Computed values

Q: What does ωB97X-D3(BJ) give for gaseous NbO2Br⁺ (doublet, cation of: bromodioxoniobium)?
A: The shortest centre–ligand Nb–O bond distance is 1.657 Å, the longest Nb(center)–O(ligand) distance is 1.840 Å, the interatomic distance d(Nb-Br) is 2.359 Å, the ∠Br–Nb–O is 109 degrees and the bond angle ∠(O–Nb–O) is 99 degrees.

Task: estimate the r2SCAN+rVV10 result for monolayer NbOCl2 in the NbOI2 structure (at +4% biaxial strain, uniform polarization reversal at fixed lattice, at the transition state) (remark: not checked against measurements).
Answer: min. Nb-O bond length (Nb CN 6) 1.77 Å, longest Nb–O contact around Nb in 6-fold coordination 2.25 Å, min. Nb-Cl bond length (Nb CN 6) 2.45 Å and longest Nb–Cl contact around Nb in 6-fold coordination 2.55 Å

Q: What does PBE0-D3(BJ) give for gaseous Nb(OtBu)5?
A: The shortest centre–ligand Nb–O bond length is 1.884 Å, the longest niobium-oxygen distance from centre to ligand is 1.916 Å, the IAO atomic charge at the Nb center is 1.79 e and the net Bader charge on the Nb center is 2.89 e.

Task: estimate the PBE0-D3(BJ) result for gaseous [Nb(OMe)5]2.
Answer: shortest centre–ligand Nb–O bond length 1.886 Å, longest niobium-oxygen distance from centre to ligand 2.158 Å, IAO atomic charge at the Nb center 1.80 e, net Bader charge on the Nb center 2.91 e and M–M distance, where M is the central atom 3.482 Å